Simulation summary

formula  space group  system  functional  result
Pd2B  Pnnm, #58  -  DFT-r2SCAN  DOS within ~0.2 eV of EF 0.264 states/eV per atom
SrCa2Ir  Cmcm, #63  (001) surface, 9.2 Å slab  r2SCAN+SOC  DOS within ~0.2 eV of EF 0.458 states/eV per atom
FeNi2  -  (001)-cut slab, roughly 9 Å in thickness, outermost Fe sites occupied by Mn  DFT-HSE06  DOS within ~0.2 eV of EF 0.211 states/eV per atom; near-EF spin polarization -4.62 %; largest atomic spin magnetic moment 4.203 Bohr magnetons
RuCo2CuAl4  I4/mmm  (100) surface, 5.9 Å film  DFT-r2SCAN  DOS within ~0.2 eV of EF 0.467 states/eV per atom; near-EF spin polarization -5.20 %; largest atomic spin magnetic moment 1.242 Bohr magnetons
Ba2AgCu  R3m, #160  (11-20) surface, 4.6 Å slab  DFT-HSE06  DOS within ~0.2 eV of EF 0.461 states/eV per atom
NiV2Se6  C2/m, #12  two-dimensional (2D) nanosheet, 2-layer slab  rVV10  DOS within ~0.2 eV of EF 0.339 states/eV per atom
Ti6In2N  P-3m1, #164  (10-10) surface, 5.1 Å slab  r2SCAN+D3(BJ)-ATM  DOS within ~0.2 eV of EF 1.557 states/eV per atom
Y4Pd2Ag  R-3m, #166  (10-11) surface, 4.2 Å slab  DFT-PBEsol  DOS within ~0.2 eV of EF 1.023 states/eV per atom